Calculated properties

cubic AgPd2Zn intermetallic in Fm-3m, relaxed from I4/mmm
functional: GGA-PBEsol
mean atomic volume: 14.7 Å³ per atom

tetragonal AlGeTaO6 in P42nm, +1% axial strain in the [001] direction
functional: HSE
mean atomic volume: 10.0 Å³ per atom